DFT-PBEsol predicts that the (100) surface plane of Cu2GeS2Te (Imm2) (3.9 Å thick film) has an IP of 4.78 eV.